Simulation summary

Compound & Symmetry & System & Functional & Remark & Result \\
\hline
SiMe3(NMe2) adsorbed on Si(100)-(2×1), with one H on each dimer atom & - & molecular adsorbate, areal density 0.85 nm⁻² & r2SCAN+rVV10 & - & closest-contact distance between adsorbate N and surface H atoms not bonded to each other 2.29 Å \\
gas-phase reaction Mg(acac)2(NH2Me) → Mg(acac)2 + MeNH2 & - & acac: acetylacetonato & CCSD(T)//PBE0-D3(BJ) & not checked against measurements & bond-breaking enthalpy at 298 K 62.8 kJ/mol \\
amorphous Al2O3 with 7.2 OH per 100 Å² of surface & - & MoCl5 adsorbed on a full inhibitor layer of 1,3-diisopropylimidazol-2-ylidene (bound by IiPr → IiPr*; 0.9 per nm²), surface cell area 1.11 nm², p = 10 Pa & transition-state theory on HSE06-D3(BJ)//r2SCAN+rVV10 & not checked against measurements; one patch of a glass that a learned potential made; the slab has a lower form; with estimated vibrations & log10 of the equilibrium site occupancy (fraction of sites) by the intact molecule at 400 °C, neglecting reactions -0.2 \\
amorphous In-Ga-Zn oxide (In:Ga:Zn = 1:1:2) & - & O atom (neighbours Ga at 1.87 Å (which has 4 O), Zn at 1.99 Å (4 O), In at 2.09 Å (4 O), Zn at 2.28 Å (5 O); 3.78 Å from the defect) at an O vacancy holding one H (charge 0; as H on metal; the missing O was bonded to 2 In and 2 Zn; nearest metals In at 1.9 Å, Zn at 2.0 Å, Zn at 2.2 Å, In at 2.7 Å and Zn at 3.5 Å) & LAK on r2SCAN geometries & a learned potential made the glass; this form is never the stable one in HSE06 & s-projected atomic spin population (PAW sphere) 0.004 electrons; p component of the local spin magnetization in the PAW sphere 0.048 electrons \\
diamond (C) & - & substitutional magnesium atom, charge 0, spin 1, about C3v symmetry, nucleus: C with 3 C at 1.48 to 1.49 Å and 1 Mg at 1.86 Å, with the most spin, mean of 3 alike & r2SCAN on HSE06 geometries & in a test radical the isotropic part was over 25% off the all-electron value & A_iso(¹³C) 37.6 MHz; dipolar part of the ¹³C hyperfine interaction, (A∥ − A_iso)/2 25.4 MHz \\
In-Ga-Zn oxide (amorphous, 5:1:3 metal atomic ratio) & - & O atom (bonded to 2 In and 1 Ga; 3.60 Å from the defect) at an O vacancy (charge 0; the missing O was bonded to 1 Ga and 2 Zn; nearest metals Ga at 1.6 Å, Zn at 1.7 Å, Zn at 1.8 Å, In at 3.0 Å and Ga at 3.4 Å) & HSE06 on r2SCAN geometries & such values missed their lab check; a learned potential made the glass; the sign means little, as η is near 1 & oxygen-17 quadrupolar coupling C_Q -4.67 MHz \\
bimolecular gas-phase insertion step SiCl2 + SiH2Cl2 → SiH2ClSiCl3 & - & - & ωB97X-D3(BJ) & - & singlet TS entropy relative to isolated reactants (T = 298 K, p = 1 bar) -171.0 J/(mol K); zero-point energy correction to the activation enthalpy from separated reactants (singlet pathway) 2.2 kJ/mol \\
perovskite NdInO3 & - & stress-free, space group Pnma, pseudocubic axes a ≤ b ≤ c, single domain at 0 K and fixed strain & LDA & - & a-axis static dielectric constant 23.9; b-axis static dielectric constant 19.3; static dielectric constant along c 19.3 \\
4H-SiC & P63mc & nitrogen in an interstitial position & G0W0@r2SCAN + r2SCAN relaxation energies & a lower state may be missing; a charge may not be stable; the host's gap may be too narrow; not converged with the cell's size; not checked against measurements & double donor level (2+/+) above E_v 0.18 eV \\
t-ZrO2:Sm (P42/nmc) with 6.25% Sm on the cation sublattice and 1.56% charge-compensating V_O on the O sublattice & - & relaxed lattice parameters and positions (zero stress), one Zr30Sm2O63 SQS, no configurational averaging & r2SCAN+rVV10 & - & theoretical density 6.194 g/cc; effective polar phonon frequency 223 1/cm \\
clean AlN(11-20) & - & reaction NH3(g) → NH2* + H* (dissociative adsorption; NH2 goes to the Al atom and H to the N atom) at two bonded surface atoms (bare Al and bare N), 1.07 nm² cell & r2SCAN+rVV10 & - & d_N-Al (new bond, final state) 1.80 Å; d_H-N (new bond, final state) 1.02 Å \\
epsilon-TiH2 & I4/mmm & crystal structure from r2SCAN & PBEsol + Boltzmann transport with a constant mean free path & not checked against measurements & three-axis average of the transverse orbital MR at a field-mean free path product of 100 T nm 1.3 %; three-axis average of the transverse orbital MR at a field-mean free path product of 1000 T nm 56 %; longitudinal orbital magnetoresistance Δρ/ρ at Bℓ = 100 T nm, averaged over three axes 0.68 %; longitudinal orbital magnetoresistance Δρ/ρ at Bℓ = 1000 T nm, averaged over three axes 19 % \\
m-HfO2 & - & barium incorporated on the hafnium sublattice, net spin moment: 1 μB for charge +1, 0 μB for charge 0 & HSE06 & the host also self-traps holes; such energies were too low in their lab check & vertical valence-band-to-defect transition energy, initial charge +1 2.16 eV \\
an antiparallel bilayer of CdI2-type CaCl2 on InSe in AbbA BaC stacking & - & sites lettered from the bottom, anions in capitals, strained to a common lattice & r2SCAN+rVV10 & not checked against measurements & vertical separation between the closest atomic planes of neighboring layers 3.077 Å; ΔV (top vacuum − bottom vacuum) 43.1 mV; interlayer shear mode of rigid layers 18.4 1/cm; rigid-layer LBM frequency 33.0 1/cm; areal density of electrons transferred from the bottom to the top layer -1.04 ×10¹² cm⁻² \\
gas-phase reaction Hhfac → CF3CCC(CF3)O + H2O & - & Hhfac: hexafluoroacetylacetone (enol), hfac: hexafluoroacetylacetonate & transition-state theory on CCSD(T)//PBE0-D3(BJ) with Lindemann falloff & the same calculation in ωB97M-V missed its lab check on main-group rates & log10 k (s⁻¹) at 300 °C in 100 Pa N2 -18.4 \\
amorphous Al2O3 film with Mo(110) top and bottom electrodes and 6.2 × 10¹⁴ cm⁻² of extra oxygen & - & added Si atom (bonded to 4 O at 1.60 to 1.64 Å; 2.9 Å into the amorphous Al2O3 from the electrode's outer plane) at Si on Al's site (2.9 Å into the amorphous Al2O3 from the electrode's outer plane) in a stack & r²SCAN & one small model of the interface; the stack has a lower, rebuilt form; includes a wider rearrangement of the stack & Bader atomic charge Q_B(Si) in the electronic ground state 3.33 e; electron accumulation on the atom upon its core ionization, counted over bands within approx. 1 eV of the Fermi level 0.03 \\
2-atom W cluster on single-layer hexagonal BN & - & most favorable adsorption geometry found, cluster unreacted with the surface & GGA-PBEsol & the same calculation in r2SCAN+rVV10 missed its lab check; the flat form isn't level & E_b/n relative to isolated adatoms (positive = attractive) 2.76 eV; detachment energy of one atom to an isolated adatom 5.51 eV; energy per atom above the bulk-metal reference 6.07 eV; cluster binding energy per atom with respect to atoms in vacuum (> 0 if bound) 3.08 eV \\
Mo(110): cyclo[C(CH3)CH2CH2CHCHCH]* → cyclo[C(CH3)CH2CHCHCHCH]* + H* & - & - & rev-vdW-DF2 & - & stretched C-H bond length in the TS geometry (bond breaking) 1.48 Å; ν‡ (magnitude of the imaginary frequency, fixed slab) 864 1/cm; net charge on the adsorbate at the saddle point (Bader partitioning) -1.03 e; zero-point energy contribution to the forward activation barrier -0.10 eV \\
antipolar Pbca HfO2 co-doped with 12.5% La on the cation sublattice and 6.25% F on the anion sublattice & - & relaxed lattice parameters and positions (zero stress), one Hf28La4O60F4 SQS, no configurational averaging & r2SCAN+rVV10 & not checked against measurements & calculated band gap (counting any defect levels) 4.72 eV \\
alpha-quartz SiO2 & P3221 & N on O's site next to N on O's site, charge +1, spin 1/2, about C1 symmetry, nucleus: Si with 3 O at 1.59 to 1.62 Å and 1 N at 1.87 Å, 1.87 Å from the atom with the most spin & r2SCAN on HSE06 geometries & the isotropic part lacks core polarization & ²⁹Si isotropic hf coupling (A_xx + A_yy + A_zz)/3 13.0 MHz; A_dip(²⁹Si) (A∥ = A_iso + 2A_dip) -1.49 MHz \\
(O2)_i in amorphous In–Ga–Zn–O (In:Ga:Zn = 2:1:3) & - & at a site beside a void where it rests at charge 0 as a triplet O2 molecule, with O bonded to Zn at 2.29 Å, and O bonded to In at 2.55 Å, Fermi level at the conduction band minimum, against O2 gas & HISS & a learned potential made the glass; not checked against measurements, and a related check on crystals missed; without dispersion; one site in one model; includes a lasting rearrangement of the glass & defect formation energy, q = -2 -0.68 eV \\
Al3Sc & Pm-3m & unsupported Ø 1.31 nm nanowire with [111] axial orientation, made, wire stoichiometry Al42Sc14, 56 atoms in the 1D unit cell & r²SCAN & - & mean change in bond length after relaxation, relative to the as-cut structure -0.6 %; maximum internuclear distance across the wire 12.4 Å \\
gaseous MnH & - & name: manganese monohydride & ωB97X-D3(BJ) & a ground state's spin is unsure & Mn Hirshfeld charge 0.23 e; H Hirshfeld charge -0.23 e; Hirshfeld N_α − N_β for the Mn atom 5.86; Hirshfeld N_α − N_β for the H atom 0.14 \\
gas-phase dissociation RuEt(CO)2 → RuEt(CO) + CO & - & - & B2GP-PLYP-D3(BJ)//ωB97X-D3(BJ) & not checked against measurements & bond dissociation energy at 0 K 1.96 eV \\
Ag & Fm-3m & substitutional V on the Ag site at the maximum of the generalized stacking fault energy (GSFE) curve for 1/6[11-2] slip on the (111) plane & PBEsol on r2SCAN geometries & not checked against measurements & ΔE_seg (site adjacent to the fault plane, nearest position, negative = segregation favored) 0.045 eV; segregation energy at the lowest-energy site near the fault (negative = bound) 0.004 eV \\
gas-phase dissociation SiH(NMe2)2⁺ → Si(NMe2)2 + H⁺ & - & - & ωB97M-V//ωB97X-D3(BJ) & not checked against measurements & 0 K dissociation energy 9.86 eV \\
B20 PtAl & - & crystal structure from r2SCAN & HSE06 + Boltzmann transport with a constant mean free path & not checked against measurements & three-axis average of the transverse orbital MR at a field-mean free path product of 100 T nm 1.5 %; three-axis average of the transverse orbital MR at a field-mean free path product of 1000 T nm 73 %; longitudinal orbital magnetoresistance Δρ/ρ at Bℓ = 100 T nm, averaged over three axes 0.37 %; longitudinal orbital magnetoresistance Δρ/ρ at Bℓ = 1000 T nm, averaged over three axes 11 % \\
short-circuited TiB2/wz-Al0.75Sc0.25N/TiB2 heterostructure (B-terminated electrodes, all layers (0001)-oriented) & - & 8-cation-layer monodomain film, minority cations ordered in zigzag chains, sharp interfaces, AlB2-structure TiB2 electrodes strained to the film lattice & HSE06 band edges on the r2SCAN+rVV10 line-up & this method missed its lab check; the electrode is strained by up to 6.8% & n-type SBH (polarization away from the interface) 1.68 eV; electron barrier height for polarization directed toward the interface 3.00 eV; φ_Bp at the interface where P points from the electrode into the film 3.54 eV; Φ_p (P pointing toward the interface) 2.22 eV \\
gaseous SnFI2 & - & name: fluorodiiodotin & ωB97M-V//ωB97X-D3(BJ) & not checked against measurements; probably a little low, as the bonds to iodine come out too short & vertical electron affinity 3.22 eV; negative-ion vertical detachment energy 4.15 eV \\
freestanding (001)-oriented Hf0.5Zr0.5O2 thin film 6 cation layers thick, cut from the ferroelectric orthorhombic Pca2_1 phase & - & [001] polar axis, Hf and Zr on alternating atomic planes, adsorption of 2 H2O per face plus transfer of 1 H⁺ from the positive to the negative face in each 26 Å² cell & HSE06 on r2SCAN+rVV10 geometries & not checked against measurements; sensitive to the arrangement of H & vacuum level step across the film (positive-polarization side minus negative-polarization side) 0.66 eV \\
substitutional H at a top-layer Si site of the Si-terminated C54-TiSi2(111) surface & - & axes a < b < c, H sits at the side of the vacancy, whose formation is included & rev-vdW-DF2 & this method missed its lab check on pure metals; the clean surface is partly reconstructed & substitution energy (H taken from gaseous ½ H2, Si returned to solid Si) 0.13 eV; energy change on moving the impurity to this site from an equivalent site 4.4 Å below the surface -1.74 eV \\
gas-phase dissociative ionization e⁻ + AlHEt2 → AlHEt + C2H5⁺ + 2 e⁻ & - & - & B2GP-PLYP-D3(BJ)//ωB97X-D3(BJ) & not checked against measurements & thermochemical threshold at 0 K 11.26 eV \\